DFT results

compound	system	theory	remark	interfacial Zr–Al contact density (Zr in the film, Al in the electrode) [per nm²]	minimum d(Zr–Al) across the interface (film Zr, electrode Al) [Å]	average Zr(film)–Al(electrode) contact distance [Å]	interfacial Hf–Al contact density (Hf in the film, Al in the electrode) [per nm²]	minimum d(Hf–Al) across the interface (film Hf, electrode Al) [Å]	average Hf(film)–Al(electrode) contact distance [Å]
shorted capacitor of polar (Pca21) Hf0.5Zr0.5O2 (001) on Ti-ended TiN(111) and under RuAl(110)	8 cation planes thick, ordered alloy, rock-salt TiN and CsCl-type RuAl strained to fit the film, abrupt single-domain model, polarization counted from cubic fluorite, polarized toward the top interface, at the interface that the polarization points toward	r2SCAN+rVV10	not checked against measurements; the film reconstructed here	6.3	2.82	3.02	6.3	2.84	3.19
RuAl(110)/Pca2_1-Hf0.5Zr0.5O2(001)/RuAl(110) heterostructure under short-circuit boundary conditions	8 cation planes thick, ordered alloy, CsCl-type RuAl strained to fit the film, abrupt single-domain model, polarization counted from cubic fluorite, with 1 O removed for each outermost cation at its top interface, polarized away from the top interface, at the interface that the polarization points toward	r2SCAN+rVV10	not checked against measurements; the film reconstructed here	6.3	2.82	3.03	6.3	2.83	3.19